Simulation summary

crystal  space group  case  theory  remark  ΔEf [eV]  experimental value
hexagonal nickel monoselenide  No. 194  neutral vacancy on the Se sublattice, 32-atom supercell, Ni-rich conditions  r²SCAN  -  0.73  -
Ge (germanium)  No. 141  neutral F at an interstitial site, 32-atom supercell at +1% equibiaxial strain parallel to (001), pure elements as reservoirs  GGA-PBEsol  -  -1.83  -
ordered Ge1.5Si1.5N4  No. 6  neutral vacancy on the Ge sublattice (site 3 of 3), 28-atom host supercell, chemical potentials taken from the elemental phases  PET-OMat-S+D3(BJ) (machine-learned potential)  -  9.01  -
HfSn3O8  Pmmm  neutral O vacancy (site 1 of 4), 24-atom cell, from the pure elements  GGA-PBEsol  -  4.19  -
ordered Si0.125Ge0.875  No. 160  neutral vacancy on the Ge sublattice (site 1 of 3), +1.6% biaxial (111) strain, 32-atom supercell, Si-rich conditions  SevenNet-l3i5 (machine-learned potential)  -  1.74  -
In (indium metal)  No. 166  neutral single vacancy, 27-atom host supercell, chemical potentials taken from the elemental phases  PET-OMat-S (machine-learned potential)  doubtful  0.32  In (I4/mmm): vacancy formation energy 0.49 eV
hP12-WB2  P63/mmc  neutral B vacancy (site 2 of 3), 48-atom cell, B-rich  PET-MAD-S 1.6 (machine-learned potential)  -  -0.80  -
Heusler MnCo2Si  -  neutral vacancy on the Si sublattice, 32-atom host supercell, chemical potentials taken from the elemental phases  LDA  -  3.59  -
AlGaAsSb  Pm  neutral Al vacancy (next to 3 As and 1 Sb), 32-atom cell, from the pure elements  MACE-MPA-0 (machine-learned potential)  -  1.96  -
ordered Na0.5Li0.5AuGe  No. 44  neutral vacancy on the Au sublattice, 24-atom host supercell, chemical potentials taken from the elemental phases  r²SCAN  doubtful: it includes the strain energy of another functional's geometry  1.28  -
ordered In0.4Ga0.4Al0.2P  No. 8  neutral In-on-Ga antisite defect (site 1 of 2), 30-atom host supercell, chemical potentials taken from the elemental phases  LDA  doubtful: it includes the strain energy of another functional's geometry  0.18  -
ordered Ga0.5Al0.5P0.5Sb0.5  No. 8  neutral P-on-Sb antisite defect, biaxial ε∥ = -1.5%, (10-10) plane in the ordered lattice's basis, cell size 36 atoms, μi at pure-element values  LDA  doubtful: it includes the strain energy of another functional's geometry  -0.80  -
GeBi2Sb2Te7  No. 156  neutral vacancy on the Te sublattice (site 5 of 7), 36-atom host supercell, chemical potentials taken from the elemental phases  rev-vdW-DF2  -  1.95  -
FePd (iron palladium)  No. 166  neutral Fe-on-Pd antisite defect, 32-atom supercell, Fe-rich conditions  SevenNet-l3i5 (machine-learned potential)  -  0.14  -
In2GaAlO6  P-6m2  neutral O vacancy (next to 3 Al), 30-atom cell, from the pure elements  GGA-PBE  -  5.96  -
LaCuOTe (lanthanum copper oxytelluride)  No. 129  neutral vacancy on the O sublattice, 32-atom host supercell, chemical potentials taken from the elemental phases  GGA-PBE  -  6.24  -